First-principles data

monoclinic Ag<sub>2</sub>Co<sub>2</sub>Ir<sub>3</sub> [No. 8] (+1.6% biaxial strain in the (001) plane) was studied in r²SCAN, where its near-Fermi-level density of states (DOS, window half-width ≈ 0.2 eV) equals 0.776 states/eV per atom, its DOS spin polarization near E<sub>F</sub> equals -35.50 % and its maximum site-projected spin moment equals 2.166 μ_B.
Within r²SCAN, tetragonal Cl<sub>5</sub>CuFr<sub>2</sub> [No. 123] (remark: doubtful: the average over energy may be far from the value at the Fermi level itself, and can even change the other way) is found to have a near-Fermi-level density of states (DOS, window half-width ≈ 0.2 eV) of 0.364 states/eV per atom.
Within vdW-DF-cx, La3RuSn [Pm-3m] (at 1 GPa) is found to have a near-Fermi-level density of states (DOS, window half-width ≈ 0.2 eV) of 0.575 states/eV per atom.
CoTa [Pm-3m] was studied in GGA-PBEsol (remark: not the ground state), where its near-Fermi-level density of states (DOS, window half-width ≈ 0.2 eV) equals 1.231 states/eV per atom, its mean Fermi speed equals 2.527 10⁵ m/s, its DOS spin polarization near E<sub>F</sub> equals -8.20 % and its maximum site-projected spin moment equals 1.298 μ_B.
Sn2Ge3C [P3m1] was studied in HSE, where its near-Fermi-level density of states (DOS, window half-width ≈ 0.2 eV) equals 0.080 states/eV per atom.
tetragonal GaMn<sub>2</sub>Ta [No. 123] (+2.4% biaxial strain in the (001) plane) was studied in vdW-DF-cx, where its near-Fermi-level density of states (DOS, window half-width ≈ 0.2 eV) equals 0.709 states/eV per atom, its mean Fermi speed equals 2.213 10⁵ m/s, its DOS spin polarization near E<sub>F</sub> equals -78.34 % and its maximum site-projected spin moment equals 1.161 μ_B.
Within LDA, tetragonal CuGaIrZn [No. 119] (+2.4% biaxial strain in the (001) plane, other dimensions held) is found to have a near-Fermi-level density of states (DOS, window half-width ≈ 0.2 eV) of 0.349 states/eV per atom and a mean Fermi speed of 6.835 10⁵ m/s.
tetragonal Cu<sub>3</sub>Ni<sub>4</sub>Zn [No. 139] was studied in LDA (remark: doubtful: the average over energy may be far from the value at the Fermi level itself, and can even change the other way), where its near-Fermi-level density of states (DOS, window half-width ≈ 0.2 eV) equals 1.210 states/eV per atom.
Within HSE, Sc2C [P-3m1] (-2.25% biaxial strain in the (0001) plane, other dimensions held) is found to have a near-Fermi-level density of states (DOS, window half-width ≈ 0.2 eV) of 0.487 states/eV per atom, a mean Fermi speed of 2.755 10⁵ m/s, a strain energy per atom of 15.61 meV atom⁻¹ and an average in-plane normal stress (+ tensile, − compressive) of -6.543 GPa.
Within GGA-PBEsol, Nb8Ga [I4/mmm] is found to have a near-Fermi-level density of states (DOS, window half-width ≈ 0.2 eV) of 0.953 states/eV per atom.
Within GGA-PBEsol, tetragonal CoCu<sub>2</sub>Se<sub>4</sub>Ti [No. 121] is found to have a near-Fermi-level density of states (DOS, window half-width ≈ 0.2 eV) of 0.535 states/eV per atom, a DOS spin polarization near E<sub>F</sub> of -87.90 % and a maximum site-projected spin moment of 1.941 μ_B.
cubic AlMo<sub>7</sub> [No. 225] was studied in r²SCAN (remark: doubtful), where its near-Fermi-level density of states (DOS, window half-width ≈ 0.2 eV) equals 0.934 states/eV per atom.